{"compound": "Sr2NH", "space_group": "R3m", "system": "on the lattice of Ba2NH", "method": "DFT (PBEsol)", "calculated band gap [eV]": 1.7}
{"compound": "orthorhombic chlorogermane", "space_group": "Cmc2₁, no. 36", "method": "TASK", "calculated band gap [eV]": 6.8}
{"compound": "BaSrPdZn", "space_group": "R3m", "method": "HSE06 hybrid DFT", "calculated band gap [eV]": 0.0}
{"compound": "trigonal Al₄SeS₃Cl₄", "space_group": "P3m1, no. 156", "method": "HSE06+D3", "calculated band gap [eV]": 4.9}
{"compound": "tetragonal zinc selenide", "space_group": "P4₂/mnm, no. 136", "experiment": "ZnSe (F-43m): band gap 2.6 eV (300 K)", "method": "HISS+SOC", "calculated band gap [eV]": 2.8}
{"compound": "CoAlF6", "space_group": "R-3", "method": "rev-vdW-DF2", "calculated band gap [eV]": 0.0}
{"compound": "LuAlTa2O8", "space_group": "Imm2", "method": "DFT (PBEsol)", "calculated band gap [eV]": 2.8}
{"compound": "hexagonal ZrCdCu", "space_group": "P6̄m2, no. 187", "method": "HSE06 hybrid DFT", "calculated band gap [eV]": 0.0}
{"compound": "monoclinic HfTaPdSi₂", "space_group": "Cm, no. 8", "method": "BEEF-vdW", "calculated band gap [eV]": 0.0}
{"compound": "2H-SiC", "space_group": "P63mc", "system": "+1% uniaxial strain along [11-20]", "experiment": "unstrained SiC (2H, P63mc): band gap 3.2 eV", "method": "TASK", "calculated band gap [eV]": 3.0}
{"compound": "Al5N2SbP2", "space_group": "Cm", "method": "HISS", "calculated band gap [eV]": 0.0}
{"compound": "Y2CuTe", "space_group": "R3m", "method": "HSE06 hybrid DFT", "calculated band gap [eV]": 0.0}
{"compound": "trigonal HfTa₃C₂As₂", "space_group": "P3m1, no. 156", "method": "HSE06 hybrid DFT", "calculated band gap [eV]": 0.0}
{"compound": "GeSi5", "space_group": "I-4m2", "system": "at 2 GPa", "method": "SCAN0", "calculated band gap [eV]": 1.8}
{"compound": "trigonal KLiPdF₆", "space_group": "P312, no. 149", "system": "on the lattice of RbLiPdF6", "method": "r2SCAN meta-GGA", "calculated band gap [eV]": 2.8}
{"compound": "hexagonal molybdenum trioxide", "space_group": "P6₃, no. 173", "system": "-2.4% biaxial strain in the (10-10) plane", "experiment": "unstrained MoO3 (Pnma): band gap 2.9 eV (direct)", "method": "optB88-vdW", "calculated band gap [eV]": 2.2}
{"compound": "BeZn2CdTe4", "space_group": "Pm", "method": "PBEsol+D3(BJ)", "calculated band gap [eV]": 1.3}
{"compound": "Hf4Si2AsPTe4", "space_group": "I-42m", "method": "vdW-DF2", "calculated band gap [eV]": 0.0}
{"compound": "ZrCuIn", "space_group": "P63mc", "system": "on the lattice of ZrAuIn", "method": "HSE06 hybrid DFT", "calculated band gap [eV]": 0.0}
{"compound": "orthorhombic NbMoAgAl₅", "space_group": "Pmm2, no. 25", "method": "vdW-DF", "calculated band gap [eV]": 0.0}
{"compound": "tetragonal MgZnSe₂", "space_group": "P4̄m2, no. 115", "method": "AK13", "calculated band gap [eV]": 3.5}
{"compound": "Zn2SnSeS3", "space_group": "Cm", "method": "M06-SX", "calculated band gap [eV]": 2.9}
{"compound": "cubic In₄N₃P", "space_group": "P4̄3m, no. 215", "method": "HSE06 hybrid DFT", "calculated band gap [eV]": 0.0}
{"compound": "cubic NaLiTe", "space_group": "F4̄3m, no. 216", "method": "SCAN0", "calculated band gap [eV]": 4.3}